| Formula | System | Method | Remark | Result |
|---|---|---|---|---|
| the gas-phase reaction Ru(dmbd)(CO)3 → Ru(dmbd)(CO)2 + CO | dmbd: 2,3-dimethylbutadiene | ωB97M-V//PBE0-D3(BJ) | this method missed its lab check | reaction enthalpy at 298 K 163.2 kJ/mol |
| gas-phase reaction Nb(OEt)5 + H2 → NbH(OEt)4 + EtOH | - | ωB97M-V//PBE0-D3(BJ) | not checked against measurements | reaction enthalpy at 298 K 111.9 kJ/mol; reaction free energy at 298 K and 1 bar 94 kJ/mol; reaction free energy at 500 K and 1 bar 81 kJ/mol; reaction free energy at 700 K and 1 bar 68 kJ/mol |